Calculated properties

## gas-phase dissociation TiMeF → TiMe + F
r2SCAN-D4//ωB97X-D3(BJ) results
remark: not checked against measurements
bond dissociation energy (BDE) at 0 K: 6.40 eV

## vapor-phase Ca(OH) splitting into one calcium atom and OH
r2SCAN-D4//ωB97X-D3(BJ) results
remark: not checked against measurements
bond dissociation energy (BDE) at 0 K: 4.38 eV

## gas-phase dissociation Si(OtBu) → Si + OtBu
B2GP-PLYP-D3(BJ)//ωB97X-D3(BJ) results
remark: not checked against measurements
bond dissociation energy (BDE) at 0 K: 4.64 eV

## the gas-phase dissociation AsO2H → As(O)H + O
PBE0-D3(BJ)//ωB97X-D3(BJ) results
remark: not checked against measurements
bond dissociation energy (BDE) at 0 K: 3.54 eV

## gas-phase dissociation NiMe → Ni + CH3
CCSD(T)//ωB97X-D3(BJ) results
remark: not checked against measurements
bond dissociation energy (BDE) at 0 K: 2.60 eV

## the gas-phase dissociation Pt(MeCp)Me2 → PtMe2 + MeCp
r2SCAN-D4//ωB97X-D3(BJ) results
remark: not checked against measurements
bond dissociation energy (BDE) at 0 K: 2.23 eV

## gas-phase dissociation SnH2(NMe2)2 → SnH(NMe2)2 + H
B2GP-PLYP-D3(BJ)//ωB97X-D3(BJ) results
remark: not checked against measurements
bond dissociation energy (BDE) at 0 K: 2.86 eV

## gas-phase dissociation WOCl4(SMe2) → WCl4(SMe2) + O
PBE0-D3(BJ)//ωB97X-D3(BJ) results
remark: not checked against measurements
bond dissociation energy (BDE) at 0 K: 5.52 eV

## gas-phase dissociation MgCp(SH) → Mg(SH) + Cp
CCSD(T)//ωB97X-D3(BJ) results
remark: not checked against measurements
bond dissociation energy (BDE) at 0 K: 3.67 eV

## the gas-phase dissociation SiF(NH2)2 → Si(NH2)2 + F
PBE0-D3(BJ)//ωB97X-D3(BJ) results
remark: not checked against measurements
bond dissociation energy (BDE) at 0 K: 4.56 eV

## vapor-phase Ga(PH3) splitting into one gallium atom and PH3
PBE0-D3(BJ)//ωB97X-D3(BJ) results
remark: not checked against measurements
bond dissociation energy (BDE) at 0 K: 0.33 eV

## the gas-phase dissociation SiH3(hfac) → SiH2(hfac) + H, hfac: hexafluoroacetylacetonato
ωB97M-V//ωB97X-D3(BJ) results
remark: not checked against measurements
bond dissociation energy (BDE) at 0 K: 1.68 eV

## the gas-phase dissociation GaMe(SiMe3) → GaMe + SiMe3
ωB97M-V//ωB97X-D3(BJ) results
remark: not checked against measurements
bond dissociation energy (BDE) at 0 K: 1.22 eV

## the gas-phase dissociation AuMe(NH3) → Au(NH3) + CH3
ωB97M-V//ωB97X-D3(BJ) results
remark: not checked against measurements
bond dissociation energy (BDE) at 0 K: 3.32 eV

## reaction ScI(g) → Sc(g) + I(g)
PBE0-D3(BJ)//ωB97X-D3(BJ) results
remark: not checked against measurements; includes a large, rough spin-orbit shift; a ground state's spin is unsure
bond dissociation energy (BDE) at 0 K: 3.31 eV

## removal of NH2 from gaseous RuCl2(NH2) to leave RuCl2
B2GP-PLYP-D3(BJ)//ωB97X-D3(BJ) results
remark: not checked against measurements
bond dissociation energy (BDE) at 0 K: 2.31 eV

## removal of CO from gaseous Ru(CO)2(N2) to leave Ru(CO)(N2)
B2GP-PLYP-D3(BJ)//ωB97X-D3(BJ) results
remark: not checked against measurements
bond dissociation energy (BDE) at 0 K: 2.10 eV

## removal of CO from gaseous Mo(CO)(NH3) to leave Mo(NH3)
r2SCAN-D4//ωB97X-D3(BJ) results
remark: not checked against measurements; a ground state's spin is unsure
bond dissociation energy (BDE) at 0 K: 1.56 eV

## removal of OH from gaseous H3PO3 to leave HOPHO, parent molecule: phosphonic acid
ωB97M-V//ωB97X-D3(BJ) results
remark: not checked against measurements
bond dissociation energy (BDE) at 0 K: 5.06 eV

## gas-phase dissociation AsCl2(NHtBu) → AsCl(NHtBu) + Cl
r2SCAN-D4//ωB97X-D3(BJ) results
remark: not checked against measurements
bond dissociation energy (BDE) at 0 K: 3.33 eV

## SnFCl2 → SnCl2 + F (gas phase)
r2SCAN-D4//ωB97X-D3(BJ) results
remark: not checked against measurements
bond dissociation energy (BDE) at 0 K: 3.05 eV

## the gas-phase dissociation IrH(CO) → Ir(CO) + H
B2GP-PLYP-D3(BJ)//ωB97X-D3(BJ) results
remark: not checked against measurements; includes a large, rough spin-orbit shift
bond dissociation energy (BDE) at 0 K: 2.70 eV

## CH2FCHF2 → CH2FCHF + F (gas phase), parent molecule: 1,1,2-trifluoroethane
r2SCAN-D4//ωB97X-D3(BJ) results
remark: not checked against measurements
bond dissociation energy (BDE) at 0 K: 4.88 eV

## the gas-phase dissociation SiH2Me → SiH2 + CH3
B2GP-PLYP-D3(BJ)//ωB97X-D3(BJ) results
remark: not checked against measurements
bond dissociation energy (BDE) at 0 K: 2.78 eV